r²SCAN+rVV10 predicts that the reaction In-O + HBr → In-Br + H-O of one molecule with one In-O bond in InGaZnO4 (amorphous) (at one 2.19 Å bond picked for a low transition state, with the attacked In bonded to 6 O, and the leaving O to 1 Zn and 3 In at angles of 93°, 98° and 128° to the bond) (remark: this method missed its lab check on reaction energies; a learned potential made the glass; other bonds change too; the search is unsure in glasses with a metal; the molecule falls apart with no barrier; the attacked bond doesn't fully break) has a G(products) − G(reactants) at 25 °C with each gas at 1 bar of 0.68 eV, a G(products) − G(reactants) at 400 °C with each gas at 1 bar of 1.27 eV and a G(products) − G(reactants) at 900 °C with each gas at 1 bar of 2.04 eV.
r²SCAN+rVV10 gives the reaction Y-O + NH3 → Y-NH2 + H-O of one molecule with one Y-O bond in Y2O3 (amorphous) (at one 2.44 Å bond picked as typical, with the attacked Y bonded to 6 O, and the leaving O to 4 Y at angles of 100°, 106° and 142° to the bond) (remark: this method missed its lab check on reaction energies; a learned potential made the glass; other bonds change too; the search is unsure in glasses with a metal; the attacked bond doesn't fully break; counted from a lower form of the glass) a G(products) − G(reactants) at 25 °C with each gas at 1 bar of 1.00 eV, a G(products) − G(reactants) at 400 °C with each gas at 1 bar of 1.64 eV and a G(products) − G(reactants) at 900 °C with each gas at 1 bar of 2.46 eV.
r²SCAN+rVV10 predicts that the reaction Al-O + H2 → Al-H + H-O of one molecule with one Al-O bond in Al2SiO5 (amorphous) (at one 1.92 Å bond picked for a low transition state, with the attacked Al bonded to 5 O, and the leaving O to 3 Al at angles of 124° and 127° to the bond) (remark: this method missed its lab check on reaction energies; a learned potential made the glass; the search is unsure in glasses with a metal) has a G(products) − G(reactants) at 25 °C with each gas at 1 bar of 1.07 eV, a G(products) − G(reactants) at 400 °C with each gas at 1 bar of 1.58 eV and a G(products) − G(reactants) at 900 °C with each gas at 1 bar of 2.27 eV.
r²SCAN+rVV10 gives the reaction Si-O + HBr → Si-Br + H-O of one molecule with one Si-O bond in amorphous SiOCN with 11% H (modelled as Si40O40N18C10H14) (at one 1.64 Å bond picked as typical, with the attacked Si bonded to 2 O and 2 C, and the leaving O to 2 Si at an angle of 120° to the bond) (remark: this method missed its lab check on reaction energies; the glass is a bond-switching model) a G(products) − G(reactants) at 25 °C with each gas at 1 bar of 2.38 eV, a G(products) − G(reactants) at 400 °C with each gas at 1 bar of 2.96 eV and a G(products) − G(reactants) at 900 °C with each gas at 1 bar of 3.71 eV.
r²SCAN+rVV10 gives the reaction Se-Se + H2 → Se-H + H-Se of one molecule with one Se-Se bond in As2Se3 (amorphous) (at one 2.36 Å bond picked as typical, with the attacked Se bonded to 1 Se and 1 As, and the leaving Se to 1 Se and 1 As at an angle of 97° to the bond) (remark: this method missed its lab check on reaction energies; a learned potential made the glass) a G(products) − G(reactants) at 25 °C with each gas at 1 bar of 0.54 eV, a G(products) − G(reactants) at 400 °C with each gas at 1 bar of 0.97 eV and a G(products) − G(reactants) at 900 °C with each gas at 1 bar of 1.54 eV.
r²SCAN+rVV10 predicts that the reaction P-O + HBr → P-Br + H-O of one molecule with one P-O bond in glassy phosphosilicate network of composition Si32P4O74 with 0.125 P atoms per Si (at one 1.56 Å bond picked as typical, with the attacked P bonded to 4 O, and the leaving O to 1 P and 1 Si at an angle of 127° to the bond) (remark: this method missed its lab check on reaction energies; the glass is a bond-switching model) has a G(products) − G(reactants) at 25 °C with each gas at 1 bar of 1.24 eV, a G(products) − G(reactants) at 400 °C with each gas at 1 bar of 1.81 eV and a G(products) − G(reactants) at 900 °C with each gas at 1 bar of 2.53 eV.
r²SCAN+rVV10 gives the reaction Si-N + HCl → Si-Cl + H-N of one molecule with one Si-N bond in amorphous Si52N56H16 (a model of Si-rich SiN:H at 13 at.% H concentration) (at one 1.73 Å bond picked as typical, with the attacked Si bonded to 1 H, 2 N and 1 Si, and the leaving N to 3 Si at angles of 108° and 127° to the bond) (remark: this method missed its lab check on reaction energies; the glass is a bond-switching model; the attacked bond doesn't fully break) a G(products) − G(reactants) at 25 °C with each gas at 1 bar of 1.52 eV, a G(products) − G(reactants) at 400 °C with each gas at 1 bar of 2.12 eV and a G(products) − G(reactants) at 900 °C with each gas at 1 bar of 2.89 eV.
r²SCAN+rVV10 predicts that the reaction Mg-O + H2 → Mg-H + H-O of one molecule with one Mg-O bond in MgSiO3 (amorphous) (at one 2.03 Å bond picked as typical, with the attacked Mg bonded to 5 O, and the leaving O to 1 Si and 2 Mg at angles of 121° and 124° to the bond) (remark: this method missed its lab check on reaction energies; a learned potential made the glass; other bonds change too; the search is unsure in glasses with a metal) has a G(products) − G(reactants) at 25 °C with each gas at 1 bar of 2.64 eV, a G(products) − G(reactants) at 400 °C with each gas at 1 bar of 3.14 eV and a G(products) − G(reactants) at 900 °C with each gas at 1 bar of 3.82 eV.
r²SCAN+rVV10 gives the reaction Zr-O + H2 → Zr-H + H-O of one molecule with one Zr-O bond in Zr2Al2O7 (amorphous) (at one 2 Å bond picked for a low product, with the attacked Zr bonded to 6 O, and the leaving O to 3 Zr at angles of 103° and 126° to the bond) (remark: this method missed its lab check on reaction energies; a learned potential made the glass; other bonds change too; the search is unsure in glasses with a metal; the attacked bond doesn't fully break) a G(products) − G(reactants) at 25 °C with each gas at 1 bar of 1.08 eV, a G(products) − G(reactants) at 400 °C with each gas at 1 bar of 1.60 eV and a G(products) − G(reactants) at 900 °C with each gas at 1 bar of 2.31 eV.
r²SCAN+rVV10 gives the reaction Hf-O + H2S → Hf-SH + H-O of one molecule with one Hf-O bond in HfSiO4 (amorphous) (at one 2.02 Å bond picked as typical, with the attacked Hf bonded to 6 O, and the leaving O to 3 Hf at angles of 113° and 147° to the bond) (remark: this method missed its lab check on reaction energies; a learned potential made the glass; other bonds change too; the search is unsure in glasses with a metal; the attacked bond doesn't fully break; includes a lasting rearrangement of the glass) a G(products) − G(reactants) at 25 °C with each gas at 1 bar of 1.34 eV, a G(products) − G(reactants) at 400 °C with each gas at 1 bar of 2.01 eV and a G(products) − G(reactants) at 900 °C with each gas at 1 bar of 2.87 eV.